First-principles data

compound; space group; system; theory; result
A15 V3Au; Pm-3n; Lu dopant on an Au site, 1 in 8; vdW-DF-C09; D(E) averaged from about 0.4 eV below to about 0.4 eV above E_F 1.368 states/eV per atom
hexagonal HfPdNiAl; P6_3mc; -; MS-B86bl; D(E) averaged from about 0.4 eV below to about 0.4 eV above E_F 0.529 states/eV per atom
tetragonal Ti3TaRu2; P4/mmm; Mo dopant on a Ta site, 1 in 4; PBEsol; D(E) averaged from about 0.4 eV below to about 0.4 eV above E_F 0.664 states/eV per atom
tetragonal Hf2PdH2; I4/mmm; neutral vacant H site, 25-atom cell; r2SCAN; D(E) averaged from about 0.4 eV below to about 0.4 eV above E_F 0.593 states/eV per atom
PdNb2S6; C2/m; Cl substituting for S (site 1 of 3), 16.7% Cl; r²SCAN+D3(BJ); D(E) averaged from about 0.4 eV below to about 0.4 eV above E_F 0.324 states/eV per atom
tetragonal LaPdGeP; P4/nmm; neutral vacant La site, 32-atom cell; HSE06; D(E) averaged from about 0.4 eV below to about 0.4 eV above E_F 0.395 states/eV per atom
Hf4Co7Ge6; Im-3m; Ni substituting for Ge, 1 in 12; r²SCAN+rVV10; D(E) averaged from about 0.4 eV below to about 0.4 eV above E_F 0.433 states/eV per atom
monoclinic TiCo2NiSi2; P2_1/m; neutral antisite Co on the Ni sublattice, 24-atom cell; HSE06; D(E) averaged from about 0.4 eV below to about 0.4 eV above E_F 0.345 states/eV per atom
HfTiVSe6; -; sheet; PBEsol; "D(E) averaged from about 0.4 eV below to about 0.4 eV above E_F 0.461 states/eV per atom; degree of spin polarisation around E_F 44.32 %; largest single-site spin moment (m_max) 1.024 μB"
monoclinic NbV3O8; C2/m; -; PBEsol; "D(E) averaged from about 0.4 eV below to about 0.4 eV above E_F 0.502 states/eV per atom; degree of spin polarisation around E_F 10.70 %; largest single-site spin moment (m_max) 1.580 μB"
monoclinic InAl2N2As; Cm; C dopant on a N site (site 1 of 4), 1 in 12; r2SCAN; D(E) averaged from about 0.4 eV below to about 0.4 eV above E_F 0.060 states/eV per atom
cubic LaAg4Sn; F-43m; neutral vacant Sn site, 24-atom cell; AM05; D(E) averaged from about 0.4 eV below to about 0.4 eV above E_F 0.264 states/eV per atom
tetragonal Sc5Pd4Au; P4/mmm; neutral vacant Pd site (site 1 of 2), 40-atom cell; PBEsol; D(E) averaged from about 0.4 eV below to about 0.4 eV above E_F 0.763 states/eV per atom
monoclinic Mg2RhCoSb2; C2/c; Ir dopant on a Rh site, 1 in 4; r2SCAN; "D(E) averaged from about 0.4 eV below to about 0.4 eV above E_F 0.419 states/eV per atom; degree of spin polarisation around E_F 5.18 %; net μ_spin per cell 4.571 μB; largest single-site spin moment (m_max) 1.181 μB"
FeSi2; P4/mmm; Re substituting for Si, 1 in 16; LDA; D(E) averaged from about 0.4 eV below to about 0.4 eV above E_F 0.503 states/eV per atom
cubic Sc6ZrS8; Fm-3m; -; SCAN+rVV10; D(E) averaged from about 0.4 eV below to about 0.4 eV above E_F 0.515 states/eV per atom
tetragonal La2Pd4CuGa3; P-4m2; -; r2SCAN; D(E) averaged from about 0.4 eV below to about 0.4 eV above E_F 0.612 states/eV per atom
cubic TaCo2Al; Fm-3m; Ge dopant on a Co site, 1 in 16; PBEsol; "D(E) averaged from about 0.4 eV below to about 0.4 eV above E_F 0.618 states/eV per atom; degree of spin polarisation around E_F -20.09 %; net μ_spin per cell 13.78 μB; largest single-site spin moment (m_max) 1.021 μB"
orthorhombic MnFe5Co6; Immm; neutral antisite Mn on the Co sublattice (next to 6 Fe and 2 Mn), 24-atom cell; PBEsol; "D(E) averaged from about 0.4 eV below to about 0.4 eV above E_F 0.799 states/eV per atom; degree of spin polarisation around E_F -15.86 %; net μ_spin per cell 53.23 μB; largest single-site spin moment (m_max) 2.848 μB"
rhombohedral Ir3NiB3; R-3; Se dopant on a B site, 16.7% Se; HSE06; D(E) averaged from about 0.4 eV below to about 0.4 eV above E_F 0.241 states/eV per atom
Y2Ni12P7; P-6; Cl substituting for P (3-fold site), 1 in 14; PBEsol; D(E) averaged from about 0.4 eV below to about 0.4 eV above E_F 0.577 states/eV per atom
delafossite PdCoO2; -; -; rVV10; D(E) averaged from about 0.4 eV below to about 0.4 eV above E_F 0.255 states/eV per atom
TiHf2TaSe8; P2/m; Te substituting for Se (site 2 of 4), 1 in 16; optB88-vdW; D(E) averaged from about 0.4 eV below to about 0.4 eV above E_F 0.371 states/eV per atom
tetragonal dichromium boride (Cr2B); I4/mcm; Cl dopant on a B site, 1 in 8; HSE06; D(E) averaged from about 0.4 eV below to about 0.4 eV above E_F 0.498 states/eV per atom
cubic Ti2Rh6B; Fm-3m; neutral O interstitial defect, 36-atom cell; PBEsol; D(E) averaged from about 0.4 eV below to about 0.4 eV above E_F 0.568 states/eV per atom
Sc2IrAl; Fm-3m; -; HSE06; D(E) averaged from about 0.4 eV below to about 0.4 eV above E_F 0.268 states/eV per atom
MgRuAs; Pnma; neutral Mg-on-Ru antisite, 24-atom cell; PBEsol; D(E) averaged from about 0.4 eV below to about 0.4 eV above E_F 0.416 states/eV per atom
cubic HfRu3C; Pm-3m; Ta dopant on a Hf site, 1 in 8; r²SCAN+SOC; D(E) averaged from about 0.4 eV below to about 0.4 eV above E_F 0.302 states/eV per atom
δ-molybdenum mononitride; P6_3mc; Pd dopant on a Mo site (site 1 of 2), 1 in 16; PBEsol; D(E) averaged from about 0.4 eV below to about 0.4 eV above E_F 0.422 states/eV per atom
triclinic ordered Sn0.5Ge2.5C; P1; neutral vacant Sn site, 32-atom cell; HSE06; D(E) averaged from about 0.4 eV below to about 0.4 eV above E_F 0.122 states/eV per atom
cubic ScIrCoIn; F-43m; -; HISS; D(E) averaged from about 0.4 eV below to about 0.4 eV above E_F 0.203 states/eV per atom
A15 V3Ni; -; Pb dopant on a Ni site, 1 in 8; LDA; D(E) averaged from about 0.4 eV below to about 0.4 eV above E_F 1.358 states/eV per atom